Computed values

| formula | space group | system | theory | remark | result |
|---|---|---|---|---|---|
| 2H-MoS2 | - | Mo vacancy complexed with a N-on-S substitution | HSE | N_S–v_Mo(-1) can rearrange into a lower defect; N_S–v_Mo can rearrange into a lower defect | binding energy E_b for Fermi level in the middle of the gap (energy released on pairing) 0.10 eV |
| K6Co2O5 | P42/mnm | (111) surface, ending in K2O over K, from the bulk band edges | HSE | - | E_vac − E_CBM -0.41 eV |